{"formula": "CuMg₈Mn₇O₂₄", "sg": "P1̄", "xc": "r2SCAN+U", "energy relative to competing phases [meV per atom]": 53, "density of states at the Fermi level [per eV per atom]": 0.22}
{"formula": "V₇SiO₂₀", "sg": "P1̄", "xc": "r2SCAN+U", "energy relative to competing phases [meV per atom]": 79}
{"formula": "PbCu4Co6Mn2O16", "sg": "C2/m", "xc": "r2SCAN+U", "remark": "with spin-orbit coupling", "energy relative to competing phases [meV per atom]": 54}
{"formula": "Sc₃Zr₃Ni₂", "sg": "Cm", "xc": "r2SCAN", "energy relative to competing phases [meV per atom]": 44, "density of states at the Fermi level [per eV per atom]": 1.08}
{"formula": "HfZr₃TiTcSe₁₂", "sg": "P1", "xc": "r2SCAN+rVV10", "energy relative to competing phases [meV per atom]": 56}
{"formula": "Ba₃O₂(O₂)", "sg": "P6₃mc", "xc": "r2SCAN", "energy relative to competing phases [meV per atom]": 73}
{"formula": "Co4GeP3", "sg": "P21/m", "xc": "r2SCAN", "energy relative to competing phases [meV per atom]": 5, "density of states at the Fermi level [per eV per atom]": 0.32}
{"formula": "Zn₁₂As₇Te₂", "sg": "C2/m", "xc": "r2SCAN", "energy relative to competing phases [meV per atom]": 30}
{"formula": "TlIn₂Ga₂O₆(AsO₄)", "sg": "R3̄", "xc": "r2SCAN+rVV10", "energy relative to competing phases [meV per atom]": 96, "cohesive energy [eV per atom]": 4.46}
{"formula": "CeTbSe₃", "sg": "R3c", "xc": "r2SCAN", "energy relative to competing phases [meV per atom]": 37}
{"formula": "K₂HgSe", "sg": "Fm3̄m", "xc": "r2SCAN+rVV10", "remark": "with spin-orbit coupling", "energy relative to competing phases [meV per atom]": 55}
{"formula": "AuIn", "sg": "Fm3̄m", "xc": "r2SCAN", "remark": "with spin-orbit coupling", "energy relative to competing phases [meV per atom]": 75}